Calculated properties

DFT (r2SCAN) gives Zr2Nb2CB3 (Cmmm, no. 65) an E_form of -0.69 eV per atom.
DFT (r2SCAN) predicts that HP3-silicon(IV) sulfide (+1% [100] uniaxial strain, lateral dimensions fixed) has a softest optical mode frequency at q = 0 (negative if unstable) of 122.4 cm^-1.
hybrid DFT (HSE06) predicts that Cu3In2Ge (copper indium germanide) (P6/mmm, no. 191) has a bulk modulus B of 83 GPa.
DFT (PBEsol) gives ordered Hg0.2Zn0.8Se0.8Te0.2 (Imm2, no. 44) (remark: doubtful: the gap is so narrow that the bands may be inverted) a conduction-band effective mass of 0.05 m₀.
PET-MAD-S 1.6 (machine-learned potential) predicts that MoPt2-type VPt2 (+1% (001) biaxial strain) has a softest optical mode frequency at q = 0 (negative if unstable) of 95.95 cm^-1.
DFT (PBEsol) predicts that ordered AlP0.8As0.2 (Imm2, no. 44) has an atomic volume of 20.9 Å³/atom.
r2SCAN+rVV10 predicts that platinum monoboride (PtB) (Cmcm, no. 63) has a density of states within about 0.2 eV of the Fermi energy of 0.326 states/eV per atom and an average band velocity magnitude at EF of 6.027 10⁵ m/s.
r2SCAN+rVV10 gives K3MgCuBiO6 (C2, no. 5) a calculated electronic band gap of 0.96 eV.
HISS predicts that ordered Sc0.5In0.5N (Cm, no. 8) has a bulk modulus B of 154 GPa.
rVV10 predicts that Sc4Se3SCl4 (Fmm2) (+1% biaxial strain in the (001) plane) has an atomic volume of 24.9 Å³/atom.
hybrid DFT (HSE06) predicts that CsK2I3 (P-3m1) has a unit-cell parameter a of 5.195 angstrom, a unit-cell parameter c of 12.82 angstrom, a ρ of 3.279 g/cm³ and an average distance from each atom to its closest neighbor of 3.644 angstrom.
DFT (r2SCAN) predicts that ilmenite-type MnNiO3 (R-3, no. 148) (remark: without LO-TO splitting) has a maximum zone-center phonon frequency (no LO-TO splitting) of 665 cm^-1.